monoclinic KOH (P2₁/c) | r²SCAN | minimum O–H interatomic distance 0.97 Å | minimum K–O interatomic distance 2.67 Å
monoclinic Te₂O₅ (P2₁) | r²SCAN | effective electron mass at 7° to the a direction 0.56 m_e | electron effective mass me* along the b direction 1.7 m_e | electron mass 7° off the ab-plane normal 4.3 m_e
InCrF3 (C2/m) | r²SCAN+U+rVV10 | number of 5s electrons per indium atom in filled states 1.4 | normalized first moment of the occupied In 5s projected density of states about the VBM -3.22 eV | number of 5p electrons per indium atom in filled states 0.9 | normalized first moment of the occupied In 5p projected density of states about the VBM -4.06 eV | number of 3d electrons per chromium atom in filled states 4.3 | normalized first moment of the occupied Cr 3d projected density of states about the VBM -1.67 eV
tetragonal intermetallic TiNi₁₅Sn₄ (P4/mmm) | r²SCAN | CIELAB lightness 83 | CIELAB a* 1 | b* (CIELAB color) 9 | C*ab 9
orthorhombic yttrium palladium sulfide Y₆PdS₄ (Cmcm) | r²SCAN | 11 component of the elastic stiffness tensor in Voigt notation 145 GPa | 12 component of the elastic stiffness tensor in Voigt notation 70.1 GPa | 13 component of the elastic stiffness tensor in Voigt notation 45.0 GPa | 22 component of the elastic stiffness tensor in Voigt notation 134 GPa | 23 component of the elastic stiffness tensor in Voigt notation 55.3 GPa | 33 component of the elastic stiffness tensor in Voigt notation 149 GPa
orthorhombic ordered Mg₀.₅Hg₀.₅S (Pna2₁) | r²SCAN | mean Bader atomic volume of magnesium 6.4 Å3 | mean Bader atomic volume of mercury 25.0 Å3 | mean Bader atomic volume of sulfur 32.8 Å3
tetragonal intermetallic Zr₁₂Zn₃Al (P4/mmm) | r²SCAN | CIELAB lightness 81 | CIELAB a* 1 | b* (CIELAB color) 4 | C*ab 4
Cs2Tl2MgBr6 (C2/m) | r²SCAN+rVV10 | DOS effective mass md* of the conduction band 1.2 m_e | NC (300 K) 3.3e+19 cm^-3 | energy of the next conduction band above the lowest one 0.78 eV | hole effective mass 1.4 m_e | mdh* 2.1 m_e | effective density of states for holes at T = 300 K 7.8e+19 cm^-3
rhombohedral CeAlB₂O₆ (R3̄) | r²SCAN+U shifted to the HSE06 gap | zero-frequency electronic refractive index 1.72 | ε∞ 2.95 | index of refraction n for 589 nm light 1.73 | birefringence Δn at long wavelengths 0.047 | Δn(589 nm) 0.048 | reciprocal dispersive power 76
rhombohedral In₄CdAs₄S (R3m) | HSE | calculated energy band gap 0.47 eV
monoclinic rubidium lead vanadium sulfide RbPbVS₄ (P2₁/m) | r²SCAN with spin–orbit coupling | SOC-corrected r2SCAN band gap 1.71 eV
monoclinic intermetallic Ca₃Rh₄Sn₂ (C2/m) | r²SCAN | imaginary part of the interband dielectric function at 0.5 eV 58 | imaginary part of the interband dielectric function at 0.75 eV 28 | imaginary part of the interband dielectric function at 1 eV 25 | imaginary part of the interband dielectric function at 1.25 eV 21 | imaginary part of the interband dielectric function at 1.5 eV 18 | imaginary part of the interband dielectric function at 2 eV 14
triclinic C₁₂H₁₃BF₂O₄ (P1̄) | r²SCAN+rVV10 | E above hull 172 meV atom⁻¹ | cohesive energy Ec 5.03 eV per atom | mass density 1.56 g/cm3
rhombohedral intermetallic La₈Ir₄Au (R3̄m) | r²SCAN | minimum La–Ir interatomic distance 2.87 Å | minimum La–Au interatomic distance 3.13 Å
orthorhombic terbium cobalt germanide TbCoGe (Pnma) | r²SCAN | number of 5d electrons per terbium atom in filled states 2.3 | mean energy of the filled terbium 5d states measured from the Fermi level -2.41 eV | number of 3d electrons per cobalt atom in filled states 7.8 | mean energy of the filled cobalt 3d states measured from the Fermi level -1.93 eV | number of 4s electrons per germanium atom in filled states 1.4 | mean energy of the filled germanium 4s states measured from the Fermi level -8.98 eV
rhombohedral CrSbSe₂ (R3̄m) | r²SCAN | Cr 3d partial density of states at the Fermi level per eV per Cr atom 0.047 | Sb 5s partial density of states at the Fermi level per eV per Sb atom 0.037 | Sb 5p partial density of states at the Fermi level per eV per Sb atom 0.48 | Se 4p partial density of states at the Fermi level per eV per Se atom 0.038